First-principles data

| Formula | Case | Method | Remark | Result |
|---|---|---|---|---|
| surface decomposition of AlHF* to AlF* + H* on the Al termination of NiAl(100) | - | r²SCAN+rVV10//rev-vdW-DF2 | the same calculation in rev-vdW-DF2 missed its lab check | energy barrier for the surface reaction from the adsorbed initial state 0.47 eV |
| reaction N2H4* → 2 NH2* on Ru(10-15) precovered with 1.8 PhEt per nm² | 1.69 nm² cell, PhEt: ethylbenzene | RPBE//rev-vdW-DF2 | - | energy barrier for the surface reaction from the adsorbed initial state 0.63 eV; reverse reaction barrier with respect to separately adsorbed products 3.12 eV |
| elementary step AlHI* → AlI* + H* on the Al/Cu-terminated θ-CuAl2(101) surface | - | RPBE//rev-vdW-DF2 | the saddle has no imaginary mode on a rigid slab | energy barrier for the surface reaction from the adsorbed initial state 0.24 eV |
| the reaction Rh(acac)(CO)2* → Rh(acac)(CO)* + CO* on Rh(211) precovered with 7.9 O per nm² | 1.78 nm² cell, acac: acetylacetonate | r²SCAN+rVV10//rev-vdW-DF2 | the same calculation in rev-vdW-DF2 missed its lab check on clean surfaces' barriers; the surface itself rearranges; the slab's lower magnetic state isn't used | energy barrier for the surface reaction from the adsorbed initial state 0.56 eV |
| HCOOH* dissociation into CHOH* + O* on the Mo(321) surface at an acac coverage of 1.8 nm⁻² | 1.67 nm² cell, acac: acetylacetonate | rev-vdW-DF2 | this method missed its lab check on clean surfaces' barriers; the layer has a lower arrangement that the search missed | energy barrier for the surface reaction from the adsorbed initial state 0.58 eV; reverse reaction barrier with respect to separately adsorbed products 1.71 eV |
| reaction Ir(C2H4)2(acac)* → Ir(C2H4)2* + acac* on Ir(111) precovered with 7.4 Si per nm² | 1.61 nm² cell, acac: acetylacetonate | optB88-vdW//rev-vdW-DF2 | the same calculation in rev-vdW-DF2 missed its lab check on clean surfaces' barriers | energy barrier for the surface reaction from the adsorbed initial state 0.31 eV; Ea,app (from the gas-phase reactant) -2.89 eV |
| SiH2I2* → SiHI2* + H* over Si-terminated tetragonal MoSi2(112) in the presence of 1.8 C6H6 per nm² | simulation cell of 1.65 nm² in the surface plane | r²SCAN+rVV10//rev-vdW-DF2 | the same calculation in rev-vdW-DF2 missed its lab check on clean surfaces' barriers | energy barrier for the surface reaction from the adsorbed initial state 0.36 eV; Ea,app (from the gas-phase reactant) -0.33 eV |
| the reaction Ni(CH2CHCH2)(CH2CHCH)* → Ni(CH2CHCH2)* + CH2CHCH* on Ni/Si-terminated NiSi(010) (axes b < a < c) | - | rev-vdW-DF2 | this method missed its lab check | energy barrier for the surface reaction from the adsorbed initial state 0.60 eV |
| CCCC(C)O(ads) → CCCCC(ads) + O(ads) on Al/Cu-terminated η2-CuAl(001) in the b < c < a axis setting | - | rev-vdW-DF2 | this method missed its lab check; the surface itself rearranges | energy barrier for the surface reaction from the adsorbed initial state 1.18 eV |
| the reaction Al(CH3)2Cl* → Al(CH3)2* + Cl* on Al/Ir-terminated IrAl(110) precovered with 15.6 Ir per nm² | 1.02 nm² cell | r²SCAN+rVV10//rev-vdW-DF2 | the same calculation in rev-vdW-DF2 missed its lab check on clean surfaces' barriers; a bond is so stretched that an adsorbate may be little more than its pieces; an adsorbed state may be short-lived; it may split as it lands; the barrier may be far too high, as the path may not begin at the reactant's lowest pose | energy barrier for the surface reaction from the adsorbed initial state 0.60 eV |
| loss of one H atom from adsorbed CH2CH to the Al/Ru-terminated RuAl(110) surface, leaving C2H2* and H* | - | optB88-vdW//rev-vdW-DF2 | the same calculation in rev-vdW-DF2 missed its lab check; the saddle is mainly another motion than the bond's breaking | energy barrier for the surface reaction from the adsorbed initial state 0.47 eV |
| reaction Hf(cyclo[CCHCHCHCH])(CH3)2(Cp)* → Hf(CH3)2(Cp)* + cyclo[CCHCHCHCH]* on Hf/N-terminated HfN(100) | - | optB88-vdW//rev-vdW-DF2 | the same calculation in rev-vdW-DF2 missed its lab check; a much lower path may exist | energy barrier for the surface reaction from the adsorbed initial state 2.37 eV |